First-principles data

Task: estimate the r²SCAN result for Rb<sub>2</sub>PaTe<sub>3</sub>O<sub>12</sub> in #166.
Answer: 6d-projected local density of states at the Fermi level per eV per protactinium atom 0.045, 5f-projected local density of states at the Fermi level per eV per protactinium atom 0.19, 5s-projected local density of states at the Fermi level per eV per tellurium atom 0.15, 5p-projected local density of states at the Fermi level per eV per tellurium atom 0.016 and 2p-projected local density of states at the Fermi level per eV per oxygen atom 0.045